First-principles data

formula	symmetry	case	method	remark	result
Ir(acac)3 adsorbed on B-precovered Ir(111) (23.0 B/nm²)	-	1.61 nm² cell, acac: acetylacetonate	RPBE//rev-vdW-DF2	the same calculation in rev-vdW-DF2 missed its lab check on clean surfaces; the layer has a lower arrangement that the search missed; the search may have missed a lower arrangement of the layer	adsorption energy (negative if bound) -0.24 eV
aqueous cleavage of the Ge-O bond of GeH2(GeH3)-OH (a cluster model of germanium) by acid hydrolysis with H3O⁺	-	with 3 extra explicit water molecules and 1 M etchant, via an associative route	r2SCAN-D4/SMD//B3LYP-D4	this method missed its lab check	Gibbs energy of the reactant complex relative to the separated reactants (25 °C) 14.3 kJ/mol; Gibbs energy of the intermediate relative to the separated reactants (adduct, 25 °C) 23.3 kJ/mol; Gibbs energy of the product complex relative to the separated reactants (25 °C) 18.5 kJ/mol
SiO<sub>2</sub>/strained-Si<sub>0.5</sub>Ge<sub>0.5</sub>(001) (in-plane lattice constant of Si)	-	Si atom (bonded to 1 O at 1.66 Å, 1 Ge at 2.32 Å and 2 Si at 2.32 to 2.61 Å; 1.4 Å from the defect's centre; 0.9 Å into the Si0.5Ge0.5 from the interface) at an O vacancy (charge 0; 0.4 Å into the Si0.5Ge0.5 from the interface) in a stack	r2SCAN ΔSCF on HSE06 geometries	atoms' shifts narrowly missed their lab check; one small model of the interface; the alloy is an ordered stand-in; the frozen core made Si's shifts 12% too large in test molecules	core-level Si 2p binding-energy shift (relative to the mean line inside the Si0.5Ge0.5 without the defect) 0.88 eV
gaseous Se(OH)(OtBu)	-	name: (tert-butoxo)(hydroxo)selenium	binary-encounter-Bethe (BEB) theory on G0W0 levels//ωB97X-D3(BJ)	not checked against measurements	total electron-impact ionization cross section at 70 eV 19.4 Å²; total electron-impact ionization cross section at 100 eV 19.0 Å²; total electron-impact ionization cross section at 200 eV 15.2 Å²; total electron-impact ionization cross section at 500 eV 8.94 Å²; total electron-impact ionization cross section at 1000 eV 5.42 Å²
Si(001)-(2×1) with no spectator adsorbates around the reaction site	-	reaction GeCl3* → GeCl2* + Cl* (decomposition of an adsorbed fragment; the group's Cl moves to a surface Si atom that is two bonds from its site, and its Ge atom bonds to a surface Si atom that is two bonds from its site) at the two atoms of one dimer (Si-GeCl3 and Si-Cl), A = 2.36 nm² per surface cell	r2SCAN+rVV10	the surface rearranged as it relaxed	Cl-Si distance at the transition state (a bond that the reaction forms) 2.12 Å; Ge-Si distance at the transition state (a bond that the reaction forms) 4.03 Å; Ge-Cl distance at the transition state (a bond that the reaction breaks) 3.61 Å; lower bound on the transition state's imaginary frequency 69 cm-1
low-cristobalite SiO<sub>2</sub> (101) facet terminated by single silanols at 4.9/nm²	-	O atom (in C2H6O2Sb; bonded to H and Sb; accepting an H bond from O, donating an H bond to O) of the adsorbed product of the step O-Sb(OEt)2* + H2O → O-Sb(OH)(OEt)* + EtOH (earlier: Sb(OEt)3 binds at O-H and loses OEt as EtOH), adsorption density 0.61 nm⁻²	r2SCAN ΔSCF on r2SCAN+rVV10 geometries	its lab check passed, but had no case like this; the product may have lower forms	initial-state part of the O 1s shift (relative to the substrate's own line) 0.15 eV
ordered Hf<sub>0.5</sub>Zr<sub>0.5</sub>O<sub>2</sub>	Pc	defect pair of Zr-site Y and Hf-site Mg (Y<sub>Zr</sub>–Mg<sub>Hf</sub>), ordered alloy, lowest-energy configuration for each charge state	r²SCAN	the pair may not be bound; its two charges lie on unlike sites or axes; not checked against measurements	transition level above valence band (-1/-3) 0.52 eV; pressure coefficient of the transition level's height above the valence band (-1/-3) 8 meV/GPa; pressure coefficient of the transition level's depth below the conduction band (-1/-3) 5 meV/GPa
[MoO(C<sub>2</sub>O<sub>4</sub>)(OH)(H<sub>2</sub>O)<sub>2</sub>] in water	-	octahedral, doublet, ligand bound by 2 carboxyl O; ligand, in any protonation state: oxalate	B3LYP-D4/C-PCM with 12 explicit outer waters	-	mean bond length from Mo to the ligand's carboxyl O 2.072 Å; mean bond length from Mo to oxo 1.680 Å; mean bond length from Mo to hydroxide 1.914 Å; mean bond length from Mo to water 2.202 Å; number of hydrogen bonds donated to the outer waters 5; number of hydrogen bonds accepted from the outer waters 3
amorphous In-Ga mixed oxide with a molar In-to-Ga ratio of 1:1	-	O atom (bonded to 4 In at 2.10 to 2.59 Å), quenched sample no. 5, free of defects	HSE06 on r2SCAN geometries	such values missed their lab check; a learned potential made the glass	quadrupole coupling C_Q of ¹⁷O 4.74 MHz
V_O near the a-HfO<sub>2</sub>/a-SiO<sub>2</sub> interface, model 2	-	5.3 Å into the amorphous SiO2 from interface 1, total charge 0, reaction: Si-Si + H2O → Si-OH + H-Si	r2SCAN+rVV10	one path at one site in one model; not checked against measurements	forward barrier 0.98 eV; reverse barrier 2.79 eV; reaction energy (final less initial state) -1.81 eV
H<sub>3</sub>PO<sub>4</sub>-mediated Si–O bond hydrolysis in Si(OSiH<sub>3</sub>)<sub>2</sub>F–OSiH<sub>3</sub> (SiO<sub>2</sub> cluster model) in water	-	with 3 extra explicit water molecules and 1 M etchant, via an associative route	ωB97M-V/SMD//B3LYP-D4	this method missed its lab check	Gibbs energy of the third intermediate relative to the separated reactants (adduct, 25 °C) 55.7 kJ/mol
zinc-blende gallium arsenide	F-43m	defect pair of a missing As atom and Ga-site Zn (V<sub>As</sub>–Zn<sub>Ga</sub>), total magnetic moment 0 μB for q = 0 and 1 μB for q = -1, metastable configuration at q = 0	r²SCAN	one charge is never the lowest (negative U); other motions may carry the capture; such barriers missed their lab check, and real ones can be far lower	Marcus capture barrier (hole capture at charge -1) 0.10 eV